First-principles data

According to PBEsol, Ge3SeTe2 in #139 has a bulk modulus of 59 GPa.
According to PBEsol, Li2NbVS4 in #187 (keeping the Li2NbVSe4 lattice) has a bulk modulus of 43 GPa.
At the PBEsol level, HfPtO4 in #65 shows a bulk modulus of 246 GPa.
According to PBEsol, CoPtCu2Al4 in P4mm has a bulk modulus of 156 GPa.
According to PBEsol, MgZrSe2 in #194 has a bulk modulus of 90 GPa.
At the PET-OMat-S (machine-learned potential) level, Mg2TaO3 in P-3m1 shows a bulk modulus of 186 GPa.
At the PET-MAD-S 1.6 (machine-learned potential) level, Ga6PAs5 in #146 shows a bulk modulus of 66 GPa.
At the r2SCAN level, Ta2NbGe3C6 in #156 shows a bulk modulus of 191 GPa.
According to r2SCAN, V3Al in Cmcm has a bulk modulus of 173 GPa.
At the PET-OMAD-S (machine-learned potential) level, ordered Sn0.5Ge0.25Si0.25 in #187 shows a bulk modulus of 53 GPa.
According to PET-MAD-S 1.6 (machine-learned potential), MgAgCd2Te4 in Ama2 has a bulk modulus of 39 GPa.
At the MACE-MPA-0 (machine-learned potential) level, IrNi3Cu4 in Cmm2 shows a bulk modulus of 170 GPa.